With AM05, we obtain for HfN6Zr5 (space group P-6m2, No. 187) (remark: doubtful: it includes the strain energy of another functional's geometry) an E_f of -2.03 eV/atom.

Calculations on B2BaC6 (space group Amm2, No. 38) with PET-OMat-S (machine-learned potential) yield an E_f of -0.22 eV/atom.